Computed values

r2SCAN + spin-orbit coupling run on cubic Hg3Te2Br2 (I213, no. 199), conduction-band electrons finished: S (900 K, doping 1e+18 cm⁻³) = -650 μV K⁻¹, S (900 K, doping 1e+19 cm⁻³) = -452 μV K⁻¹, S (900 K, doping 1e+20 cm⁻³) = -259 μV K⁻¹, S (900 K, doping 1e+21 cm⁻³) = -101 μV K⁻¹
r2SCAN + spin-orbit coupling run on pyrite-type ZnSe2 (Pa-3, no. 205), conduction-band electrons (remark: The undoped crystal's own electrons and holes change the coefficient by 10 μV/K or more up to 10¹⁸ per cm³ at 900 K, and the second set's often at heavier doping and lower temperature too. Those values hang on the gap, and on giving electrons and holes the same relaxation time. r2SCAN usually makes a gap too narrow. HSE06 gives these bands a gap of 1.64 eV) finished: S (900 K, doping 1e+18 cm⁻³) = -604 μV K⁻¹, S (900 K, doping 1e+19 cm⁻³) = -522 μV K⁻¹, S (900 K, doping 1e+20 cm⁻³) = -326 μV K⁻¹, S (900 K, doping 1e+21 cm⁻³) = -144 μV K⁻¹
r2SCAN + spin-orbit coupling run on rhombohedral K3B6O10Cl (R3m, no. 160), conduction-band electrons finished: S (900 K, doping 1e+18 cm⁻³) = -558 μV K⁻¹, S (900 K, doping 1e+19 cm⁻³) = -361 μV K⁻¹, S (900 K, doping 1e+20 cm⁻³) = -176 μV K⁻¹
r2SCAN + spin-orbit coupling run on tetragonal AlZn2CuS4 (I-42m, no. 121), conduction-band electrons finished: S (900 K, doping 1e+18 cm⁻³) = -450 μV K⁻¹, S (900 K, doping 1e+19 cm⁻³) = -257 μV K⁻¹, S (900 K, doping 1e+20 cm⁻³) = -109 μV K⁻¹
HSE06 + spin-orbit coupling run on Ca2HfZrN4 (P2/m), electrons finished: S (900 K, doping 1e+18 cm⁻³) = -616 μV K⁻¹, S (900 K, doping 1e+19 cm⁻³) = -419 μV K⁻¹, S (900 K, doping 1e+20 cm⁻³) = -227 μV K⁻¹, S (900 K, doping 1e+21 cm⁻³) = -79 μV K⁻¹
HSE06 + spin-orbit coupling run on monoclinic Sn4CaSr3O12 (Pm, no. 6), conduction-band electrons finished: S (900 K, doping 1e+18 cm⁻³) = -503 μV K⁻¹, S (900 K, doping 1e+19 cm⁻³) = -308 μV K⁻¹, S (900 K, doping 1e+20 cm⁻³) = -132 μV K⁻¹
r2SCAN + spin-orbit coupling run on orthorhombic CoSbS (Pbca, no. 61), hole carriers (remark: The undoped crystal's own electrons and holes change the coefficient by 10 μV/K or more up to 10¹⁹ per cm³ at 600 K and up to 10²⁰ at 900 K, and the second set's often at heavier doping and lower temperature too. Those values, of which some even have their sign reversed, hang on the gap, and on giving electrons and holes the same relaxation time. r2SCAN usually makes a gap too narrow. HSE06 gives these bands a gap of 1.32 eV) finished: S (900 K, doping 1e+18 cm⁻³) = -32 μV K⁻¹, S (900 K, doping 1e+19 cm⁻³) = 119 μV K⁻¹, S (900 K, doping 1e+20 cm⁻³) = 360 μV K⁻¹, S (900 K, doping 1e+21 cm⁻³) = 189 μV K⁻¹
r2SCAN + spin-orbit coupling run on rhombohedral TiZnF6 (R-3, no. 148), conduction-band electrons (remark: The electrons are so heavy that they may hop rather than move in bands, which the calculation assumes) finished: S (900 K, doping 1e+18 cm⁻³) = -918 μV K⁻¹, S (900 K, doping 1e+19 cm⁻³) = -720 μV K⁻¹, S (900 K, doping 1e+20 cm⁻³) = -522 μV K⁻¹, S (900 K, doping 1e+21 cm⁻³) = -322 μV K⁻¹
HSE06 + spin-orbit coupling run on monoclinic Au2MgF8 (P21/c, no. 14), hole carriers (remark: The holes are so heavy that they may hop rather than move in bands, which the calculation assumes) finished: S (900 K, doping 1e+18 cm⁻³) = 864 μV K⁻¹, S (900 K, doping 1e+19 cm⁻³) = 665 μV K⁻¹, S (900 K, doping 1e+20 cm⁻³) = 467 μV K⁻¹, S (900 K, doping 1e+21 cm⁻³) = 267 μV K⁻¹
r2SCAN + spin-orbit coupling run on monoclinic MoHgO4 (C2/c, no. 15), conduction-band electrons finished: S (900 K, doping 1e+18 cm⁻³) = -771 μV K⁻¹, S (900 K, doping 1e+19 cm⁻³) = -573 μV K⁻¹, S (900 K, doping 1e+20 cm⁻³) = -376 μV K⁻¹, S (900 K, doping 1e+21 cm⁻³) = -186 μV K⁻¹
HSE06 + spin-orbit coupling run on CuInZrS3 (Cmcm), electrons finished: S (900 K, doping 1e+18 cm⁻³) = -674 μV K⁻¹, S (900 K, doping 1e+19 cm⁻³) = -524 μV K⁻¹, S (900 K, doping 1e+20 cm⁻³) = -327 μV K⁻¹, S (900 K, doping 1e+21 cm⁻³) = -138 μV K⁻¹
HSE06 + spin-orbit coupling run on orthorhombic SnPtSe (Pca21, no. 29), hole carriers finished: S (900 K, doping 1e+18 cm⁻³) = 40 μV K⁻¹, S (900 K, doping 1e+19 cm⁻³) = 457 μV K⁻¹, S (900 K, doping 1e+20 cm⁻³) = 312 μV K⁻¹, S (900 K, doping 1e+21 cm⁻³) = 129 μV K⁻¹
HSE06 + spin-orbit coupling run on orthorhombic Sn2MgO3 (Pnma, no. 62), hole carriers finished: S (900 K, doping 1e+18 cm⁻³) = 616 μV K⁻¹, S (900 K, doping 1e+19 cm⁻³) = 418 μV K⁻¹, S (900 K, doping 1e+20 cm⁻³) = 224 μV K⁻¹, S (900 K, doping 1e+21 cm⁻³) = 69 μV K⁻¹
r2SCAN + spin-orbit coupling run on hexagonal Ba7Cl2F12 (P-6, no. 174), conduction-band electrons finished: S (900 K, doping 1e+18 cm⁻³) = -583 μV K⁻¹, S (900 K, doping 1e+19 cm⁻³) = -385 μV K⁻¹, S (900 K, doping 1e+20 cm⁻³) = -195 μV K⁻¹, S (900 K, doping 1e+21 cm⁻³) = -44 μV K⁻¹
r2SCAN + spin-orbit coupling run on GaOF (P41212), electrons finished: S (900 K, doping 1e+18 cm⁻³) = -510 μV K⁻¹, S (900 K, doping 1e+19 cm⁻³) = -314 μV K⁻¹, S (900 K, doping 1e+20 cm⁻³) = -136 μV K⁻¹
r2SCAN + spin-orbit coupling run on rhombohedral ordered Hg0.5Cd0.5Te (R3m, no. 160), hole carriers (remark: The undoped crystal's own electrons and holes change the coefficient by 10 μV/K or more up to 10¹⁹ per cm³ at 300 K, up to 10¹⁹ at 600 K and up to 10²⁰ at 900 K, and the second set's often at heavier doping and lower temperature too. Those values, of which some even have their sign reversed, hang on the gap, and on giving electrons and holes the same relaxation time. r2SCAN can close a real gap. HSE06 gives these bands a gap of 0.32 eV) finished: S (900 K, doping 1e+18 cm⁻³) = -56 μV K⁻¹, S (900 K, doping 1e+19 cm⁻³) = 33 μV K⁻¹, S (900 K, doping 1e+20 cm⁻³) = 196 μV K⁻¹, S (900 K, doping 1e+21 cm⁻³) = 82 μV K⁻¹
r2SCAN + spin-orbit coupling run on orthorhombic NiTiSi, hole carriers (remark: The undoped crystal's own electrons and holes change the coefficient by 10 μV/K or more up to 10²¹ per cm³ at 300 K, up to 10²¹ at 600 K and up to 10²¹ at 900 K, and the second set's often at heavier doping and lower temperature too. Those values, of which some even have their sign reversed, hang on the overlap, and on giving electrons and holes the same relaxation time. HSE06 gives these bands no gap) finished: S (900 K, doping 1e+18 cm⁻³) = -32 μV K⁻¹, S (900 K, doping 1e+19 cm⁻³) = -32 μV K⁻¹, S (900 K, doping 1e+20 cm⁻³) = -28 μV K⁻¹, S (900 K, doping 1e+21 cm⁻³) = 8 μV K⁻¹
r2SCAN + spin-orbit coupling run on rhombohedral NbInO3 (R-3, no. 148), conduction-band electrons (remark: The undoped crystal's own electrons and holes change the coefficient by 10 μV/K or more up to 10¹⁸ per cm³ at 900 K, and the second set's often at heavier doping and lower temperature too. Those values hang on the gap, and on giving electrons and holes the same relaxation time. r2SCAN usually makes a gap too narrow. HSE06 gives these bands a gap of 1.53 eV) finished: S (900 K, doping 1e+18 cm⁻³) = -360 μV K⁻¹, S (900 K, doping 1e+19 cm⁻³) = -598 μV K⁻¹, S (900 K, doping 1e+20 cm⁻³) = -407 μV K⁻¹, S (900 K, doping 1e+21 cm⁻³) = -208 μV K⁻¹
HSE06 + spin-orbit coupling run on orthorhombic InBiO3 (Pnma, no. 62), hole carriers finished: S (900 K, doping 1e+18 cm⁻³) = 811 μV K⁻¹, S (900 K, doping 1e+19 cm⁻³) = 613 μV K⁻¹, S (900 K, doping 1e+20 cm⁻³) = 415 μV K⁻¹, S (900 K, doping 1e+21 cm⁻³) = 219 μV K⁻¹
HSE06 + spin-orbit coupling run on rhombohedral PtSr4O6 (R-3c, no. 167), hole carriers (remark: The holes are so heavy that they may hop rather than move in bands, which the calculation assumes) finished: S (900 K, doping 1e+18 cm⁻³) = 808 μV K⁻¹, S (900 K, doping 1e+19 cm⁻³) = 610 μV K⁻¹, S (900 K, doping 1e+20 cm⁻³) = 411 μV K⁻¹, S (900 K, doping 1e+21 cm⁻³) = 210 μV K⁻¹
HSE06 + spin-orbit coupling run on monoclinic In4P6N12S (Cm, no. 8), hole carriers finished: S (900 K, doping 1e+18 cm⁻³) = 724 μV K⁻¹, S (900 K, doping 1e+19 cm⁻³) = 528 μV K⁻¹, S (900 K, doping 1e+20 cm⁻³) = 330 μV K⁻¹, S (900 K, doping 1e+21 cm⁻³) = 127 μV K⁻¹
HSE06 + spin-orbit coupling run on rhombohedral WTaAgO6 (R3, no. 146), conduction-band electrons finished: S (900 K, doping 1e+18 cm⁻³) = -774 μV K⁻¹, S (900 K, doping 1e+19 cm⁻³) = -576 μV K⁻¹, S (900 K, doping 1e+20 cm⁻³) = -378 μV K⁻¹, S (900 K, doping 1e+21 cm⁻³) = -185 μV K⁻¹
HSE06 + spin-orbit coupling run on tetragonal ZrSiSe (P4/nmm, no. 129), hole carriers finished: S (900 K, doping 1e+18 cm⁻³) = 15 μV K⁻¹, S (900 K, doping 1e+19 cm⁻³) = 17 μV K⁻¹, S (900 K, doping 1e+20 cm⁻³) = 29 μV K⁻¹, S (900 K, doping 1e+21 cm⁻³) = 65 μV K⁻¹
HSE06 + spin-orbit coupling run on orthorhombic LiYC2N4 (Pbcn, no. 60), conduction-band electrons finished: S (900 K, doping 1e+18 cm⁻³) = -799 μV K⁻¹, S (900 K, doping 1e+19 cm⁻³) = -601 μV K⁻¹, S (900 K, doping 1e+20 cm⁻³) = -403 μV K⁻¹, S (900 K, doping 1e+21 cm⁻³) = -209 μV K⁻¹